crystal	system	method	remark	result
gallium nitride	(Ge_{Ga} + Fᵢ) complex, in its lowest form at each charge	HSE06	not checked against measurements	relaxation volume of the defect with charge 0 6.5 Å^3; rate of change of formation energy with (001) in-plane biaxial tensile strain at charge 0 -127 meV/%; strain sensitivity of the defect formation energy under [100] uniaxial tensile stress, signed minimum over orientations (q = 0) -45 meV/%; dE_f/dε for uniaxial stress ∥ [100] (ε > 0 in tension, q = 0, max. over orientations) -40 meV/%
gas-phase dissociation InF3(NCMe)⁻ (in loosely held pieces) → InF2(NCMe)⁻ (as loosely held pieces) + F	NCMe: acetonitrile	ωB97M-V//ωB97X-D3(BJ)	not checked against measurements	dissociation energy (T = 0 K) 3.58 eV
gaseous RhCp(SMe2)	name: (cyclopentadienyl)(dimethyl sulfide)rhodium	binary-encounter-Bethe (BEB) theory on Hartree-Fock orbitals with an ωB97M-V threshold	not checked against measurements; Hartree-Fock's electronic state may differ from DFT's; a ground state's spin is unsure	⟨σ_ion v⟩ for Maxwellian electrons at kT_e = 2 eV 2e-15 m³/s; ⟨σ_ion v⟩ for Maxwellian electrons at kT_e = 3 eV 1e-14 m³/s; ⟨σ_ion v⟩ for Maxwellian electrons at kT_e = 5 eV 4.7e-14 m³/s; ⟨σ_ion v⟩ for Maxwellian electrons at kT_e = 10 eV 2e-13 m³/s
hydroxylated MgO(111) with 13.1 bridging OH per nm²	reaction O-H* + Hf(NMe2)4 → O-Hf(NMe2)3* + HNMe2 (first ligand exchange), 0.91 nm² cell	r2SCAN+rVV10	-	ZPE contribution to the adsorption energy of the precursor state before reaction -0.01 eV; ΔE_ZPE of the overall reaction, from separated reactants to separated products 0.05 eV
the gas-phase reaction Rh(cod)Cp → RhCp + cod	cod: 1,5-cyclooctadiene	rev-vdW-DF2//PBE0-D3(BJ)	not checked against measurements	ΔH_r(T = 298 K) 386.8 kJ/mol
aqueous oxidation of the Si-Si bond of SiH2-SiH2 in the ring SiH2(SiH2)4 (a cluster model of amorphous silicon) by HO2⁻	3 further explicit waters, etchant at 1 mol/L, multistep oxidation	ωB97M-V/SMD//B3LYP-D4	this method missed its lab check	gas-phase electronic energy component of the Gibbs free energy of activation at 25 °C -77.6 kJ/mol; implicit solvation contribution to the free energy barrier at 25 °C 76.3 kJ/mol; zero-point energy contribution to the Gibbs free energy of activation at 25 °C 2.9 kJ/mol; finite-temperature enthalpy correction to the Gibbs free energy barrier (without ZPVE) at 25 °C 2.6 kJ/mol; ΔG‡ − ΔH‡ at 25 °C (entropic term, −TΔS‡) 47.7 kJ/mol
wurtzite AlN with In on 4.17% of the cation sites and Y on 4.17% of the cation sites	stress-free, one quasi-random Al44In2Y2N48 cell	r2SCAN+rVV10	this method missed its lab check	thickness coupling coefficient kt² 7.4 %
the aqueous cleavage of the Si-N bond of Si(SiH3)(NH2)2-NHSiH3 (a cluster model of silicon-rich nitride) by OH⁻	3 further explicit waters, etchant at 1 mol/L, associative path	ωB97M-V/C-PCM//B3LYP-D4	this method missed its lab check	relative Gibbs energy of the pre-reactive complex (25 °C, separated reactants as zero) 37.8 kJ/mol; G_rel of the 1st TS (forming Si–O bond, 25 °C, zero at separated reactants) 49.4 kJ/mol; free energy ΔG of the reaction intermediate referenced to infinitely separated reactants (adduct, 25 °C) 20.1 kJ/mol; free energy of the second transition state (Si–N bond breaking and hydrogen transfer) with respect to the isolated reactants at 25 °C 55.2 kJ/mol; Gibbs energy ΔG of the post-reactive complex relative to the reactants at infinite separation (25 °C) -19.0 kJ/mol